Computed values

[DFT-r2SCAN] triclinic Fe4Co6MnPd5 (space group P-1): DOS within ~0.4 eV of E_F = 0.773 states/eV per atom, spin polarisation of the electronic states near the Fermi level = -67.71 %, largest atomic spin magnetic moment = 3.741 μB
[DFT-PBEsol] cubic MnPdNi4 (space group F-43m), moments at tetrahedral angles: DOS within ~0.4 eV of E_F = 1.375 states/eV per atom, largest atomic spin magnetic moment = 3.668 μB, energy difference ΔE with respect to the FM-initialised solution = 24.78 meV per Mn atom
[DFT-PBEsol] monoclinic ordered Mg0.25Cd0.75Se (space group P21/m): DOS within ~0.4 eV of E_F = 0.228 states/eV per atom
[DFT-r2SCAN] orthorhombic Pb2CdSnTe4 (space group Cccm), -1.6% strain applied along the [100] axis: DOS within ~0.4 eV of E_F = 0.072 states/eV per atom, strain energy per atom = 1.436 meV/atom, σ (uniaxial, tension positive) = -0.855 GPa
[r2SCAN+D3(BJ)] AgTe2O5 (space group C2/c), +1.6% biaxial strain in the (001) plane, other dimensions held: DOS within ~0.4 eV of E_F = 0.250 states/eV per atom, strain energy per atom = 2.420 meV/atom, average in-plane stress (σ_xx + σ_yy)/2 (tensile > 0) = 1.854 GPa
[DFT-PBEsol] gamma-tungsten oxide (W18O49), (001) biaxial strain, ε_∥ = +1.5%, ε_⊥ = 0: DOS within ~0.4 eV of E_F = 0.193 states/eV per atom, strain energy per atom = 10.24 meV/atom, average in-plane stress (σ_xx + σ_yy)/2 (tensile > 0) = 7.986 GPa
[r2SCAN+rVV10] rhombohedral Co3PtPd (space group R3m), ferromagnetic order: DOS within ~0.4 eV of E_F = 0.901 states/eV per atom, spin polarisation of the electronic states near the Fermi level = -67.30 %, largest atomic spin magnetic moment = 2.098 μB
[rev-vdW-DF2] hexagonal NbSe2 (niobium(IV) selenide) (space group P63mc), -1% strain applied along the [11-20] axis: DOS within ~0.4 eV of E_F = 0.740 states/eV per atom, strain energy per atom = 0.910 meV/atom, σ (uniaxial, tension positive) = -1.299 GPa
[DFT-PBEsol] CoIn3 (space group P42/mnm), -1.6% biaxial strain in the (100) plane: DOS within ~0.4 eV of E_F = 0.411 states/eV per atom, strain energy per atom = 5.441 meV/atom, average in-plane stress (σ_xx + σ_yy)/2 (tensile > 0) = -2.761 GPa
[DFT (LDA)] tetragonal HfCoPdIn (space group P4/nmm) (remark: doubtful): DOS within ~0.4 eV of E_F = 0.648 states/eV per atom, spin polarisation of the electronic states near the Fermi level = -1.34 %, largest atomic spin magnetic moment = 0.620 μB
[LDA (VWN)] trigonal IrNi3Ag6Al2 (space group P3m1): DOS within ~0.4 eV of E_F = 0.625 states/eV per atom
[DFT-HSE06] orthorhombic NbTa5Mo6 (space group Immm), shear strain of +3.6% between the [001] and [010] directions: DOS within ~0.4 eV of E_F = 0.625 states/eV per atom